When W(N(CH3)2)2 adsorbed on W(110) is calculated with rev-vdW-DF2, the shortest bond from adsorbate W to surface W is 2.51 Å, the shortest bond from adsorbate N to surface W is 2.23 Å, the W-N bond length within the adsorbate is 2.12 Å and the C-N bond length within the adsorbate is 1.48 Å.